| Formula | Symmetry | Case | Functional | Remark | Theoretical smallest direct gap [eV] |
|---|---|---|---|---|---|
| WTeCl$_4$ | P-1 | - | rMGGAC | - | 1.108 |
| MgSnBr6 | R-3 | - | GW (G₀W₀@r2SCAN) | - | 3.014 |
| CdInGaSe2Te2 | C2 | at 2 GPa | AK13 | - | 2.134 |
| CdPb$_2$SeTe$_2$ | I-4m2 | cell parameters taken from CdHg$_2$SeTe$_2$ | PBEsol | doubtful: the gap is so narrow that the bands may be crossed or inverted | 0.221 |
| MgCdZn$_2$S$_4$ | I-42m | cell parameters taken from MgCdZn$_2$Se$_4$ | DD-RSH-CAM | - | 3.246 |
| Sr$_3$Ti$_2$GeO$_9$ | P-3m1 | cell parameters taken from Sr$_3$Ti$_2$SnO$_9$ | HSE06 | - | 3.884 |
| ordered Mg$_{0.2}$Cd$_{0.8}$Te | I-4m2 | - | sX-LDA | - | 1.432 |
| ScAgTe$_2$ | P-3m1 | - | r2SCAN | - | 1.131 |